First-principles data

Formula	System	Method	Remark	Segregation energy from a substitutional site in bulk NiAl (negative if bound) (most stable site) [eV]
Cu substituting for Al at the Σ5 (310)[001] symmetric tilt grain boundary in NiAl with the CsCl structure	area per solute atom of 0.78 nm²	r2SCAN	not checked against measurements	-0.52